Calculated properties

crystal, system, functional, remark, As 3d core-level shift (CLS) referenced to the ideal bulk crystal [eV], "initial-state component of the arsenic 3d XPS chemical shift, referenced to the defect-free host [eV]", final-state term of the As 3d CLS (referenced to the defect-free bulk) [eV]
zinc-blende gallium arsenide, "complex of an As-on-Ga antisite defect and substitutional Te on the As site, charge +1, atom: As with 3 As at 2.46 Å and 3 Ga at 3.08 Å, part of the defect", r2SCAN ΔSCF, such values missed their lab check; one k-point can split like atoms by about 0.3 eV, 1.09, 1.26, -0.17